Simulation summary

1. chalcopyrite LiGaTe2 (I-42d): HSE06 calculated VBM–CBM gap 2.5 eV [observed: band gap 2.31 eV (chalcopyrite)]